Calculated properties

Within LDA, the Mg-Pd-Bi compound MgPdBi in F4̄3m (fixed MgNiBi cell) is found to have a density of states within about 0.2 eV of the Fermi energy of 0.350 states/eV per atom and a Fermi-surface average of v_F of 9.166 10⁵ m/s.
Within PBEsol, antifluorite rubidium sulfide (under biaxial strain of +1.6% in the (001) plane, other dimensions fixed) is found to have an electron effective mass m* of 0.34 m0.
BeCdSSe in P3m1 was studied in SCAN (remark: doubtful: it includes the strain energy of another functional's geometry), where its E_form equals -0.7 eV/atom.
cubic zinc sulfide (-1% uniaxial deformation along [111]) was studied in AM05, where its computed E_g^dir equals 2.392 eV. In experiments on ZnS (sphalerite, F-43m), the band gap is 3.8 eV (p-type).